Formula, Symmetry, System, Theory, Remark, Result
Ga7As5Sb2, P1, "neutral Ga-on-As antisite (site 3 of 5), 28-atom cell, from the pure elements", AM05, doubtful: it includes the strain energy of another functional's geometry, energy of formation 1.56 eV
Ag5 Al4 Co4 Cu1, "P-1, #2", -, EAM (force field), -, bulk modulus B0 129 GPa
Al1 Rh1, "P2_13, #198", -, revTPSS, -, calculated bandgap 0.00 eV
F2 Fe2 O1 Se2 Sr2, "I4/mmm, #139", "neutral V(Sr) defect, supercell size: 36 atoms", r2SCAN+rVV10, -, mean density of states in a window of roughly ±0.4 eV centred on EF 0.228 states/eV per atom; spin polarization near EF -86.01 %; net spin magnetic moment per cell 34 Bohr magnetons; maximum site-projected spin moment 3.581 Bohr magnetons